Simulation summary

Formula  Space group  Case  Method  cRPA Hubbard U for the frontier d bands [eV]  J_H (cRPA, frontier d bands) [eV]  U/W (cRPA, frontier d bands)  ion-to-ion electron-transfer cost over the orbitals' spread due to hopping
Li2RuNbO6  #7  bands: r2scan  constrained RPA (on r2SCAN's bands without spin)  2.0  0.22  0.87  1.19
Ba2ZrMoO6  #123  bands: r2scan  constrained RPA (on r2SCAN's bands without spin)  2.7  0.28  1.44  0.99